| compound | space group | case | method | remark | result |
|---|---|---|---|---|---|
| 2H-tungsten disulfide | - | substitutional Sr on the W site | HSE06 | a further charge may be stable | highest stable defect charge state 0.00 e |
| the reaction SiBr3I* → SiBr3* + I* on Si-terminated tetragonal MoSi2(112) | - | - | RPBE//rev-vdW-DF2 | - | apparent activation barrier, referenced to the gas-phase reactant 0.72 eV |
| clean C54-TiSi₂(001) | - | surface Si atom (bonded to H, 2 Si and 4 Ti; level with the adsorbate-free surface's top heavy atom) beside reacted PH3 (split into PH2 (on Si and Ti) and H (on Si and Ti)), θ = 0.64 nm⁻² | PBEsol ΔSCF on r²SCAN+rVV10 geometries | its lab check passed, but had no case like this; the thin slab distorts; the surface is metastable, as it has a lower form; other products may be lower | Si 2p3/2 core-level binding energy relative to E_F (calibrated against one experimental peak) 99.60 eV; E_B(Si 2p3/2) − E_B(substrate Si 2p3/2) 0.44 eV |
| hydroxylated α-Al2O3(0001), with 15.3 bridging OH per nm² | - | surface O atom (bonded to H and 2 Al, and to Hf of the adsorbate; donating 2 H bonds to O; 0.2 Å above the adsorbate-free surface's top heavy atom) beside intact adsorbed Hf(OiPr)4, coverage 0.73 per nm² | r²SCAN on r²SCAN+rVV10 geometries | - | net Bader charge of the oxygen atom in the ground state -1.49 e; Bader charge on O in the core-hole state, including the charge of the hole -0.95 e |
| aqueous cleavage of the Si-O bond of Si(OH)3-OH by HF with H3PO4 | - | 3 additional explicit water molecules, 1 M preassociated etchant, associative pathway | ωB97M-V/SMD//B3LYP-D4 | this method missed its lab check | Gibbs energy change ΔG for forming the prereaction complex from the separated reactants at 25 °C 24.6 kJ/mol; Gibbs free energy of the first transition state (Si-F bond formation and H transfer) relative to the separated reactants at 25 °C 57.2 kJ/mol; relative free energy ΔG of the adduct IM1 at 25 °C (separated reactants taken as zero) 34.1 kJ/mol; Gibbs free energy of the second intermediate (adduct) relative to the separated reactants at 25 °C 20.3 kJ/mol; ΔG‡ for Si-O bond cleavage via TS3 measured from the separated reactants at 25 °C 25.5 kJ/mol; G_rel of the product complex (25 °C, reference: infinitely separated reactants) -1.1 kJ/mol |
| wurtzite ZnO | P63mc | Ta on Zn's site, charge +3 | r2SCAN | such values missed their lab check | oxygen 1s initial-state core-level shift (CLS) in binding energy with respect to the pristine crystal, for the one atom with the lower value among 2 inequivalent types 1.9 Å from the center of the defect 2.12 eV; oxygen 1s initial-state chemical shift in binding energy, referenced to the perfect lattice and averaged over the 3 atoms in the higher-valued of 2 distinct sets lying 1.9 Å from the centre of the defect 2.20 eV; O 1s binding energy shift relative to defect-free bulk in the initial-state approximation (single atom 2.2 Å from the defect centre) 1.63 eV |
| aluminum diboride (AlB₂) | P6/mmm | r2SCAN lattice parameters and atomic positions | LAK | - | v_F (Fermi-surface average) 16.1 ×10⁵ m/s |
| silicon-I | - | Zn–F defect pair (Zn_Si–Fᵢ), charge +1, spin 1, about Cs symmetry, nucleus: Si with 4 Si at 2.34 to 2.36 Å, 5.76 Å from the atom with the most spin | HSE06 | the ground state is unsure; not fully relaxed; sensitive to the k-mesh; the isotropic part lacks core polarization | weakest principal silicon-29 hyperfine coupling -2.29 MHz; intermediate-magnitude principal value of the ²⁹Si hyperfine tensor -2.56 MHz; largest-magnitude principal value of the ²⁹Si hyperfine tensor -5.36 MHz |
| SiH2OC(CF3)(CHC(CF3)(O)) adsorbed on Ir(111) | - | - | r²SCAN+rVV10//rev-vdW-DF2 | the same calculation in rev-vdW-DF2 missed its lab check; a pose with a barely broken bond is lower; some starts fell apart, so it may be short-lived | formation energy with respect to gaseous H₂O, CH₄, SiH₄, HF and H₂ 6.74 eV |
| amorphous In-Ga-Zn oxide (In:Ga:Zn = 1:1:2) | - | nearest metal to an H on metal at interstitial H (charge -1) | HSE06 ΔSCF on r²SCAN geometries | not checked against measurements; a learned potential made the glass; some sites include a lasting rearrangement of the glass; most sites probably have a lower form | 1σ spread of the Ga 2p core-level binding-energy shift over 5 sites where that atom is Ga 0.22 eV; 1σ spread of the Zn 2p core-level binding-energy shift over 14 sites where that atom is Zn 0.28 eV |
| substitution of H₂PO₂⁻ for H₂O in aqueous [Fe(H₂O)₆]³⁺ to form [Fe(H₂PO₂)(H₂O)₅]²⁺ | - | ligand, in any protonation state: hypophosphite | ωB97M-V/SMD//B3LYP-D4 with 12 explicit outer waters | this method missed its lab check; the method's mean absolute error on like measurements is 1.8 log units | log10 of the complex formation constant at 25 °C 3.5; ΔG°_rxn(25 °C) -19.9 kJ/mol |
| gas-phase abstraction pathway from HfI₄ + SiH₃ to HfI₃ + SiH₃I | - | - | ωB97X-D3(BJ) | - | net atomic charge of Hf in the first product by Hirshfeld partitioning 0.37 e; Si-I distance (new bond, second product) 2.42 Å; BO_Mayer(Si–I) of the new bond in product 2 1.14; q_Hirshfeld(Si) in product 2 0.28 e |
| the reaction Al(CH3CH(CH2)CH3)2Cl* → Al(CH3CH(CH2)CH3)2* + Cl* on Al/Rh-terminated RhAl(110) | - | - | optB88-vdW//rev-vdW-DF2 | the same calculation in rev-vdW-DF2 missed its lab check | apparent activation barrier, referenced to the gas-phase reactant -1.93 eV |
| oxidation of the Ge–Ge bond in the germanium cluster model GeH(GeH₃)(OH)–GeH₃ by peracetic acid in aqueous solution | - | reactants plus 3 explicit H2O, etchant conc. 1 M, multistep oxidative route | ωB97M-V/C-PCM//B3LYP-D4 | this method missed its lab check; in ωB97M-V/SMD it lies below a neighboring minimum, so is no barrier from that side | free energy of the second transition state (2 hydrogen transfers) with respect to the isolated reactants at 25 °C 89.4 kJ/mol |
| fifth transition state in the aqueous cleavage of the Si-O bond of SiF3-OB(OH)2 (a cluster model of borosilicate glass) by H3PO4 | - | 3 further explicit waters, etchant at 1 mol/L, associative path; at this point: Si-O breaks and H transfer | B3LYP-D4/C-PCM | - | Si–O distance to the leaving group 2.668 Å; imaginary frequency (absolute value) 38 1/cm |
| anatase TiO2 with 1 Si for Ti in 8 formula units | - | (001) film at 0% biaxial strain, space group P-42m | r²SCAN+rVV10 | not checked against measurements | energy of the strained cell relative to the stress-free cell 0.0 meV per formula unit; mean biaxial stress (negative if compressive) 0.0 GPa |